We ran r2SCAN on Al$_2$Ga$_8$Zn (C2/m) and found that its G-modulus is 8.1 GPa, its modulus of elasticity in tension is 23.3 GPa, its Poisson's ratio ν is 0.44, its density is 5.77 g cm⁻³, its K is 60.0 GPa and its A$_U$ is 2.9. We ran r2SCAN on Cr$_6$TiP$_4$ (P$\bar{6}$m2) and found that its G-modulus is 99.2 GPa, its modulus of elasticity in tension is 242 GPa, its Poisson's ratio ν is 0.22, its density is 5.77 g cm⁻³, its K is 141 GPa and its A$_U$ is 0.22. We ran r2SCAN on ordered CuTe$_{0.5}$Se$_{1.5}$ (Cc) and found that its G-modulus is 18.3 GPa, its modulus of elasticity in tension is 48.2 GPa, its Poisson's ratio ν is 0.32, its density is 5.83 g cm⁻³, its K is 42.5 GPa and its A$_U$ is 2.1. When HfCrSe$_4$ (P2/m) is calculated with r²SCAN+rVV10, the G-modulus is 20.5 GPa, the modulus of elasticity in tension is 52.6 GPa, the Poisson's ratio ν is 0.28, the density is 6.68 g cm⁻³, the K is 36.9 GPa and the A$_U$ is 2.2. When C$_9$H$_{10}$N$_4$O$_2$ (P$\bar{1}$) is calculated with r²SCAN+rVV10, the G-modulus is 5.6 GPa, the modulus of elasticity in tension is 14.8 GPa, the Poisson's ratio ν is 0.32, the density is 1.49 g cm⁻³, the K is 12.8 GPa and the A$_U$ is 7.5. We ran r2SCAN on huntite-type YSc$_3$B$_4$O$_{12}$ and found that its G-modulus is 54.0 GPa, its modulus of elasticity in tension is 146 GPa, its Poisson's ratio ν is 0.35, its density is 3.53 g cm⁻³, its K is 159 GPa and its A$_U$ is 2.6. We ran r2SCAN on VMgCuO$_4$ (Cmcm) and found that its G-modulus is 53.8 GPa, its modulus of elasticity in tension is 142 GPa, its Poisson's ratio ν is 0.32, its density is 4.39 g cm⁻³, its K is 130 GPa and its A$_U$ is 0.25. We ran r2SCAN on Sn$_4$Pt$_2$SrBa (Amm2) and found that its G-modulus is 22.9 GPa, its modulus of elasticity in tension is 60.9 GPa, its Poisson's ratio ν is 0.33, its density is 8.54 g cm⁻³, its K is 55.6 GPa and its A$_U$ is 1.5. When NiHf$_6$Sb$_2$ (P$\bar{6}$2m) is calculated with r2SCAN, the G-modulus is 77.8 GPa, the modulus of elasticity in tension is 195 GPa, the Poisson's ratio ν is 0.26, the density is 12.4 g cm⁻³, the K is 133 GPa and the A$_U$ is 0.13. When Pt$_2$Ta$_3$Ti$_3$ (R32) is calculated with r2SCAN, the G-modulus is 109 GPa, the modulus of elasticity in tension is 279 GPa, the Poisson's ratio ν is 0.28, the density is 13.6 g cm⁻³, the K is 209 GPa and the A$_U$ is 0.26. We ran r2SCAN on In$_2$Ni$_2$Mg (Pmmn) and found that its G-modulus is 42.8 GPa, its modulus of elasticity in tension is 112 GPa, its Poisson's ratio ν is 0.30, its density is 7.16 g cm⁻³, its K is 94.2 GPa and its A$_U$ is 0.16. We ran r2SCAN on Cu$_5$GeP (P4/mmm) and found that its G-modulus is 51.4 GPa, its modulus of elasticity in tension is 137 GPa, its Poisson's ratio ν is 0.33, its density is 7.77 g cm⁻³, its K is 137 GPa and its A$_U$ is 0.89. When InFe$_4$Sc (F$\bar{4}$3m) is calculated with r2SCAN, the G-modulus is 65.6 GPa, the modulus of elasticity in tension is 164 GPa, the Poisson's ratio ν is 0.25, the density is 7.16 g cm⁻³, the K is 108 GPa and the A$_U$ is 0.39. We ran r2SCAN on Cu$_7$Ir (Fm$\bar{3}$m) and found that its G-modulus is 61.6 GPa, its modulus of elasticity in tension is 166 GPa, its Poisson's ratio ν is 0.35, its density is 11.1 g cm⁻³, its K is 187 GPa and its A$_U$ is 1.9. We ran r2SCAN on Ga$_5$RuSc$_6$ (Cmmm) and found that its G-modulus is 48.9 GPa, its modulus of elasticity in tension is 125 GPa, its Poisson's ratio ν is 0.28, its density is 5.49 g cm⁻³, its K is 96.0 GPa and its A$_U$ is 2.0. When Zn$_4$HfSr (P6/mmm) is calculated with r2SCAN, the G-modulus is 43.9 GPa, the modulus of elasticity in tension is 108 GPa, the Poisson's ratio ν is 0.23, the density is 7.14 g cm⁻³, the K is 66.0 GPa and the A$_U$ is 0.79.